Simulation summary

[DFT-r2SCAN] Pd₃TaZn₂ (P4/mmm): G = 69.3 GPa, Young's modulus of elasticity = 184 GPa, negative ratio of transverse to axial strain = 0.33, ρ = 11.9 g cm⁻³, hydrostatic bulk modulus = 179 GPa, universal anisotropic index = 1.0
[DFT-r2SCAN] BPt₆Sc₂ (R-3m): imaginary dielectric function ε_2 (interband only) at 3 eV = 17, imaginary dielectric function ε_2 (interband only) at 5 eV = 9.3